anatase TiO2 co-doped with 2 Y and 1 W on Ti sites per 8 formula units, stress-free P1 structure, lowest-energy arrangement identified, parent anatase axes, a ≤ b by PBEsol on r2SCAN+rVV10 geometries (remark: not checked against measurements; the anatase cell is partly reconstructed) => average BEC of W along a 4.53 e, average Z*bb(W) 7.00 e, mean Born effective charge Z*cc of W 5.56 e, average BEC of O along a -2.70 e, average Z*bb(O) -2.86 e, mean Born effective charge Z*cc of O -2.36 e